Calculated properties

orthorhombic MgSO4 (Cmcm, No. 63), spin polarization neglected; DFT-r2SCAN; theoretical density 3.02 g/cc; cohesive energy Ec 4.79 eV atom⁻¹; vs experimental value: MgSO4 (orthorhombic, Cmcm): density 2.96 g/cm³; MgSO4 (phase not stated): cohesive energy 2708.1 kJ/mol (298 K)
triclinic Na3Mn5Ge6O20 (P-1, No. 2); r²SCAN+U; largest site-resolved magnetic moment 4.21 μB; spontaneous magnetization 0.00 T; energy gain of the FM state over the most stable alternative spin configuration -8 meV per magnetic atom
Ti3Al7 (Cmmm); DFT-r2SCAN; V/N 15.6 Å³/atom
ε-VO(PO4) (Cc, No. 9); GW (G0W0 from r²SCAN); calculated bandgap energy 3.73 eV
orthorhombic Ca3Ni3Zn (Cmcm, No. 63); r²SCAN+rVV10; V/N 19.4 Å³/atom
Mg3Si2 (P4/mbm), interstitial C; DFT-r2SCAN; volume change on inserting one C atom 3.3 Å³; C-induced change in net cell magnetic moment (one atom added) 0.00 μB
monoclinic Cu2CdGeTe3S (Cm, No. 8); HSE06+D3; V/N 25.1 Å³/atom
Cd4TeS3 (R3m); r²SCAN+rVV10; magnetic moment per atom 0.00 μ_B/atom
monoclinic PdRh2Nb4Te12 (C2/m, No. 12), (40-3) slab; r²SCAN+rVV10; workfunction 5.05 eV
orthorhombic VFe14Ge (Cmmm, No. 65); DFT-r2SCAN; bulk modulus B 161 GPa
Zr7N8 (P-1); DFT-r2SCAN; V/N 12.7 Å³/atom
hexagonal RbMo3Se3 (P63/m, No. 176), (21-30) slab; DFT-r2SCAN; workfunction 3.57 eV
cubic Ca8H (Fm-3m, No. 225), spin polarization neglected; DFT-r2SCAN; calculated bandgap energy 0.00 eV
Sr4Ti3O10 (I4/mmm); r²SCANh; V/N 12.5 Å³/atom
tetragonal RbAg6Te2 (P4/mmm, No. 123); r²SCAN+rVV10; enthalpy of formation -0.26 eV atom⁻¹
trigonal BiTeBr (P3m1, No. 156); HSE06+D3; V/N 32.9 Å³/atom
Sn11OsO24 (Pmmm); DFT-r2SCAN; enthalpy of formation -1.79 eV atom⁻¹
monoclinic NaBa4B10O18ClF2 (P21/c, No. 14), (100) slab; DFT-r2SCAN; surface energy per unit area 0.69 J/m2
TiCd (P4/nmm); DFT-PBEsol; modulus of rigidity 28 GPa; elastic modulus 77 GPa
monoclinic Sc15Ta16SbO64 (C2, No. 5); DFT-r2SCAN; enthalpy of formation -3.40 eV atom⁻¹
triclinic RhGe15Te8Se8 (P1, No. 1); DFT-r2SCAN; theoretical density 5.81 g/cc; formation energy with respect to competing phases 120 meV per atom; cohesive energy Ec 3.27 eV atom⁻¹
V5Te4 (C2/m); DFT-r2SCAN; V/N 22.4 Å³/atom
rhombohedral Pd3S2 (R32, No. 155), (10-11) slab; DFT-r2SCAN; surface energy per unit area 0.61 J/m2
monoclinic HfSnO4 (P2/c, No. 13); r²SCAN+rVV10; enthalpy of formation -2.88 eV atom⁻¹